DFT results

Ga3Al2P4As [R3m] was studied in SOGGA11, where its cell volume per atom equals 20.8 Å³ per atom.

Within SCAN+rVV10, AsS2 [P-3m1] is found to have a cell volume per atom of 20.2 Å³ per atom.